First-principles data

1. Na2HgF4 (C2/m, #12): r2SCAN me* 0.73 m_0
2. Cs3Rb2AuBiSb (R3m): PBEsol me* 0.17 m_0
3. In2SeS4 (C2/m, #12): LDA me* 0.28 m_0
4. Ba3SrMg2S4Br4 (Amm2): r2SCAN me* 0.75 m_0
5. Ca2MgO3 (P-3m1): PBEsol me* 0.66 m_0
6. bismuth tellurium chloride (BiTeCl) (P63mc, #186), two-dimensional structure, layer number N = 1: rev-vdW-DF2 me* 0.15 m_0
7. Zn2CdHg2Se2Te3 (Cm): r2SCAN me* 0.05 m_0
8. La4SnPbO10 (P2/m, #10): LDA me* 0.40 m_0